First-principles data

Q: What does r2SCAN meta-GGA give for KMgBe3F9 in R3?
A: The lowest eigenvalue of the piezoelectric strain tensor d_3jk (field along polar axis 3) is -1.0 pC/N, the k²_max (thickness-shear mode) is 0.7 %, the max. clamped-film piezoelectric constant e31,f is 0.09 C/m² and the (e31,f²/ε)_max is 0.2 GPa.